formula	symmetry	functional	result
LuSi	Cmcm, No. 63	DFT-r2SCAN	shear modulus G 74 GPa; elastic modulus (E) 180 GPa
Fe3Rh7	Cmmm, No. 65	DFT-r2SCAN	magnetisation μ_0M computed with the r²SCAN functional 0.33 T
CaLu4ON4	P4/nmm	DFT-r2SCAN	net spin moment 0.0 μB/atom
Cr2CF2	P-3m1, No. 164	r²SCAN+rVV10	theoretical density 4.85 g cm⁻³; E_coh 5.03 eV atom⁻¹